Computed values

[PBEsol] monoclinic WMoN3F3 (Cm): DOS within ~0.2 eV of EF = 0.379 states/eV per atom
[PBE] rhombohedral MnFe2Co (R-3m), uniaxial ε_[11-20] = +2%, ε⊥ = 0 (remark: doubtful): DOS within ~0.2 eV of EF = 1.331 states/eV per atom, average band velocity magnitude at EF = 2.775 10⁵ m/s, spin polarization ratio near the Fermi energy = -14.79 %, maximum local spin moment = 1.969 μ_B, strain energy = 3.589 meV atom⁻¹, uniaxial stress (tension positive) = 5.136 GPa
[PBE] InAlS3 (R3c): V/N = 19.9 Å³ per atom
[PBE] orthorhombic Y2Fe2AlSb (Amm2) (remark: doubtful: it includes the strain energy of another functional's geometry): enthalpy of formation = -0.33 eV/atom
[PET-OMat-S (machine-learned potential)] cubic MnFeGa4O8 (F-43m) (remark: not the ground state): bulk modulus B = 159 GPa
[MACE-MPA-0+D3(BJ) (machine-learned potential)] tetragonal YAlN2 (I41/amd): min. optical phonon freq. at Γ (imag. as negative) = -317.7 1/cm
[r2SCAN] B1-MoN (Fm-3m) (remark: without LO-TO splitting): maximum zone-center phonon frequency (no LO-TO splitting) = 107 1/cm
[PBE] orthorhombic MnCuCoNi5 (Pmmm) (remark: doubtful: it includes the strain energy of another functional's geometry): enthalpy of formation = 0.00 eV/atom